When Cu2V2O7 [C2/c] is calculated with r2SCAN meta-GGA, the E_above_hull is 54 meV/atom, the cohesive energy Ec is 5.20 eV per atom and the mass density is 4.26 g/cc. In experiments on it, the density is 3.869 g/cm³ (β (ziesite), calculated from X-ray cell).

We ran r2SCAN meta-GGA on Na2W4O13 [C2/m] and found that its average Na Bader charge is 0.91 e, its average W Bader charge is 3.15 e and its average O Bader charge is -1.11 e.